First-principles data

the reaction cyclo[CH(O)CH2CH2CHCHCH]* → chd* + O* on Ru(0001), chd: 1,3-cyclohexadiene
functional: optB88-vdW//rev-vdW-DF2
remark: not checked against measurements
reaction energy (each species adsorbed separately): -0.78 eV

the aqueous oxidation of the Si-H bond of Si(OH)2F-H by peracetic acid, 3 further explicit waters, etchant at 1 mol/L, multistep oxidation
functional: ωB97M-V/SMD//B3LYP-D4
remark: this method missed its lab check; probably too high, as this functional overestimates saddles with a long O-O bond
electronic energy of the second transition state relative to the separated reactants (H-O forms, Si-H breaks and O-O breaks): 30.6 kJ/mol

amorphous InGaZnO4, In atom (bonded to 6 O; 3.21 Å from the defect) at interstitial H (charge -1; as a hydroxyl; nearest metals Ga at 2.2 Å, Zn at 2.4 Å, Ga at 2.4 Å, In at 2.9 Å and Ga at 3.0 Å)
functional: HSE06 on r²SCAN geometries
remark: such values missed their lab check, which had only other elements; a learned potential made the glass; metals trap two of the electrons, and in HSE06 such forms are almost never as stable as charge +1; includes a lasting rearrangement of the glass
quadrupole coupling C_Q of ¹¹⁵In: 180 MHz

OH⁺ + SbO₂ + 2e⁻ fragmentation channel of gas-phase SbO₂(OH) under electron impact
functional: ωB97M-V//ωB97X-D3(BJ)
remark: not checked against measurements
thermochemical threshold energy at 0 K: 15.68 eV

otherwise H-passivated InN(0001) slab with the 2×2 N-adatom structure, reaction NH2* + H* → NH3(g) (recombinative desorption) at an adatom and the nearest rest atom (N-H and In-NH2), 1.30 nm² cell
functional: HSE06-D3(BJ)//r²SCAN+rVV10
remark: r2SCAN+rVV10 missed its lab check on barriers
activation barrier: 1.98 eV
reverse barrier (from the adsorbed products): 0.30 eV

Si(100)-(2×1) slab fully F-capped at the dimers, one F per dimer atom, etch step (*Ge)SiF3 + HF(g) → *GeH + SiF4(g) (HF breaking the last Si-Ge back bond; once the site has reacted with 2 F2; Ge in place of two of the site's Si neighbours), 1.18 nm² cell
functional: r²SCAN+rVV10
remark: not checked against measurements; other bonds change too
reaction energy (from the separated reactants to the separated products): -1.21 eV
reaction energy (from the separated reactants to the adsorbed products, before desorption): -1.67 eV
desorption energy of the gaseous product: 0.46 eV

Ir(CH₂CHCH₂)(CO)₃* → Ir(CH₂CHCH₂)(CO)₂* + CO* on Ir(111)
functional: harmonic transition-state theory on rev-vdW-DF2
remark: this method missed its lab check on barriers; it probably has a faster way to split
log10 of the backward rate constant in s⁻¹ (300 °C, per site at unit coverages): 5.0
log10 of the reaction probability per collision from the gas (300 °C): 0.0

reaction 1/2 [Al(N(CH3)2)3]2(g) + 1/3 [CuI]3(g) → Cu(s) + Al(N(CH3)2)2I(g) + CH3NCH2(g) + 1/2 H2(g)
functional: ωB97M(2) with measured sublimation enthalpies
remark: the same calculation in ωB97M-V missed its lab check
reaction enthalpy at 298 K: 1.87 eV

baddeleyite (ZrO₂), Si–Ti defect pair (Si_Zr–Ti_Zr), charge 0, C1 symmetry, local vibrational mode: the highest of 3, mainly a stretch of O-Si
functional: RPBE at r²SCAN's lattice
remark: its lab check passed, but had no case like this; the structure may be metastable in r2SCAN
harmonic wavenumber: 876 cm-1

6-cation-layer free-standing (100) slab of C2/m θ-Al₂O₃, indexed on a 11.8 × 2.9 × 5.6 Å cell, bare
functional: LDA on r²SCAN+rVV10 geometries
remark: not checked against measurements
surface energy (mean of both faces): 0.91 J/m2
energy relative to the bulk α (corundum, R-3c) phase: 282.6 meV per cation
energy of the crystal that it was cut from relative to the bulk α (corundum, R-3c) phase: 127.8 meV per cation
magnitude of the difference between its faces' vacuum levels: 0.00 eV

hexagonal GaN, O interstitial, net spin 1 μB at charge -1 and 0 μB at charge -2, in a metastable form at charge -2
functional: DD-r²SCAN
remark: one charge is never the lowest (negative U); such values missed their lab check
emission width at 0 K (hole capture at charge -2): 0.45 eV

β-Si₃N₄(0001) functionalized with 6.0 NH₂ and 6.0 NH per square nanometer, reaction N-SiH2I* + NH2 → N-SiH2(NH2)* + I (ligand's substitution by a radical; following N-H* + SiH2I2 → N-SiH2I* + HI; the grafted Si is bonded to one NH of the surface), 1.50 nm² cell
functional: r²SCAN+rVV10
length of the new Si-N bond in the product: 1.73 Å

AlCl3 adsorbed on amorphous HfO2 with 6.7 OH per nm², coverage 0.84 per nm², intact
functional: ωB97M-V//r²SCAN+rVV10
remark: not checked against measurements; one small patch, and a learned potential made the glass; a bond of the surface opens
adsorption energy (against half a free Al2Cl6 molecule): -2.22 eV

amorphous SiO2 with 4.1 OH per nm², reaction O-H* + MoF6 → O-MoF5* + HF at a full inhibitor layer of ethanol (bound by EtOH + OH* → C2H5O* + H2O; 3.4 per nm²), 1.45 nm² cell, gas at 10 Pa
functional: transition-state theory on rev-vdW-DF2//r²SCAN+rVV10
remark: not checked against measurements; one patch of a glass that a learned potential made; the slab has a lower form; with estimated vibrations
log10 of the net rate per site in s⁻¹, ignoring competing reactions (250 °C): -13.3
log10 of the net rate per site in s⁻¹, ignoring competing reactions (400 °C): -10.4
log10 of the net rate per site in s⁻¹, ignoring competing reactions (550 °C): -8.5

gas-phase reaction AlHBr2 → AlHBr + Br
functional: PBE0-D3(BJ)
Al-Br distance to the leaving ligand in the reactant: 2.237 Å
total Wiberg-Mayer bond order to the leaving ligand: 1.04
relaxed force constant of the bond that breaks: 220 N/m
Bader charge on the leaving ligand in the reactant: -0.79 e
electronic dissociation energy to unrelaxed fragments: 431 kJ/mol

aqueous conversion of [TiOF3(OH)]²⁻ (distorted square pyramidal, singlet) to [TiF3(OH)3]²⁻ (octahedral, singlet), balanced by liquid water
functional: r²SCAN-D4/SMD//B3LYP-D4 with no outer waters
remark: not checked against measurements
standard Gibbs energy change at 25 °C: 11.8 kJ/mol

bond breaking in a free PtF molecule to give neutral Pt and F atoms
functional: CCSD(T)//ωB97X-D3(BJ)
remark: not checked against measurements; a ground state's spin is unsure
bond dissociation energy at 0 K: 3.45 eV

CH₂CHCHCO + O → CHCHCHCO + OH reaction with all species adsorbed on Rh(111)
functional: RPBE//rev-vdW-DF2
activation barrier from the separately adsorbed reactants: 1.71 eV

an O vacancy near the interface of SiO2 on 4H-SiC(1-100), 5.5 Å into the amorphous SiO2 from interface 2, at a site bonded to 2 Si
functional: TASK
remark: one site in one model; a metastable level in HSE06; the same calculation in HSE06 missed its lab check
transition level above valence band of 4H-SiC (+2/+1): 0.85 eV

bare Mo(110), reaction [C5H13O2Si]* + Mo(CO)6 → [C5H13O2Si]Mo(CO)5* + CO at a full inhibitor layer of trimethoxy(propyl)silane (bound by Si(nPr)(OMe)3 → SiC5H13O2* + CH2O* + ½ H2; 2.0 per nm²), 1.54 nm² cell
functional: r²SCAN+rVV10
remark: not checked against measurements; the top may be a constrained point on the way into the layer
transition-state energy (relative to the separated reactants): 0.24 eV

amorphous In-Ga-Zn-O (In:Ga:Zn = 1:3:2), O atom (bonded to 1 In and 2 Ga at 1.84 to 2.12 Å), defect-free, quenched sample 3
functional: DFT-r2SCAN
remark: such values missed their lab check; a learned potential made the glass
quadrupole coupling C_Q of ¹⁷O: 5.65 MHz
field-gradient asymmetry η: 0.42

gaseous nPrCOOH, name: butyric acid
functional: ωB97X-D3(BJ)
Hirshfeld charge on the CH3 group: 0.01 e
least positive Hirshfeld charge on one CH2 group: 0.02 e
most positive Hirshfeld charge on one CH2 group: 0.05 e
Hirshfeld charge on the C atom that bears no H: 0.21 e
Hirshfeld charge on the OH group: 0.00 e
Hirshfeld charge on the O atom that bears no H: -0.29 e

gas-phase abstraction Si(CH3)3(N(CH3)2) + H → Si(CH3)3(N(CH2)(CH3)) + H2
functional: ωB97M-V//ωB97X-D3(BJ)
reaction enthalpy at 298 K: -54.0 kJ/mol
Gibbs energy of reaction at 100 °C and 1 bar: -63.9 kJ/mol
Gibbs energy of reaction at 200 °C and 1 bar: -66.9 kJ/mol
Gibbs energy of reaction at 300 °C and 1 bar: -70.0 kJ/mol
Gibbs energy of reaction at 400 °C and 1 bar: -73.3 kJ/mol

Mg replacing Ni at the (110) twin boundary in NiSi with the MnP structure, one solute atom per 0.68 nm²
functional: DFT-r2SCAN
remark: not checked against measurements; the fracture surfaces are metastable
Rice-Wang change in the work of separation per solute atom (negative if embrittling) (solute at its most stable site on either fracture surface): -2.34 eV
change in the work of separation per area (solute at its most stable site on either fracture surface): -0.55 J/m²
free-surface segregation energy from a substitutional site in bulk NiSi (negative if bound) (solute at its most stable site on either fracture surface): -3.20 eV

gas-phase dissociative ionization e⁻ + Si(OH)2(OMe) → Si(OH)2⁺ + OCH3 + 2 e⁻
functional: PBE0-D3(BJ)//ωB97X-D3(BJ)
remark: not checked against measurements
thermochemical threshold energy at 0 K: 11.75 eV

B_Mo defect 3.1 Å beneath the Si-terminated surface of tetragonal MoSi₂(112), B relaxes off the site
functional: r²SCAN+rVV10 on rescaled rev-vdW-DF2 geometries
remark: the same calculation in rev-vdW-DF2 missed its lab check on pure metals; a host atom moved far off its site; metastable, as the impurity lies lower away from the site
substitution energy (B taken from gaseous BH3 minus 3/2 H2, Mo returned to solid Mo): 3.08 eV

anatase TiO2 in I41/amd, Fe on Ti's site, charge +2, spin 2, about Cs symmetry, nucleus: O with 1 Fe at 1.83 Å and 2 Ti at 2.04 to 2.06 Å, 1.83 Å from the atom with the most spin, mean of 2 alike
functional: DFT-HSE06
remark: a lower, rearranged state exists
isotropic ¹⁷O hyperfine coupling a: -7.85 MHz
axial ¹⁷O hyperfine coupling b (A∥ = a + 2b): -6.48 MHz
quadrupole coupling eQVzz/h of ¹⁷O: -5.65 MHz
field-gradient asymmetry η: 0.17
net spin on the atom (in its Voronoi cell): 0.135 electrons
net s spin on the atom (in its PAW sphere): 0.004 electrons

4H-SiC in P63mc, interstitial H next to interstitial H, net spin 1 μB at charge -1 and 0 μB at charge -2
functional: HISS
remark: one charge is never the lowest (negative U); the pair isn't bound at some charges; such barriers missed their lab check, and real ones can be far lower
classical capture barrier from the configuration-coordinate curves (electron capture at charge -1): 0.27 eV
Marcus capture barrier (electron capture at charge -1): 0.31 eV
Marcus capture barrier (hole capture at charge -2): 0.31 eV

CO adsorbed on fluorinated rutile SnO2(110), with 4.7 terminal F and 4.7 bridging F per nm², coverage 0.78 per nm², intact
functional: RPBE-D3//r²SCAN+rVV10
remark: not checked against measurements; depends on the slab's thickness
adsorption energy (negative if bound): -0.16 eV

wurtzite-type GaN with yttrium substituted on 16.7% of the cation sites, (0001) film at -3% biaxial strain, one quasi-random Ga40Y8N48 cell
functional: DFT-PBEsol
remark: not checked against measurements
longitudinal sound speed along c at open circuit: 7.33 km/s

the gas-phase dissociation 4-NCC6H4NH2⁻ → C7H5N2⁻ (SMILES N#Cc1ccc([NH])cc1) + H, parent molecule: 4-aminobenzonitrile
functional: ωB97M-V//ωB97X-D3(BJ)
remark: not checked against measurements; more diffuse functions might bind the anion more; the ion is at best metastable; a dipole-bound anion wouldn't show in this basis
dissociation energy at 0 K: 1.31 eV

gaseous F3NO⁺, doublet, in loosely held pieces, cation of: trifluoramine oxide
functional: ωB97X-D3(BJ)
zero-point energy: 0.398 eV
lowest harmonic wavenumber: 60 cm-1
highest harmonic wavenumber: 1991 cm-1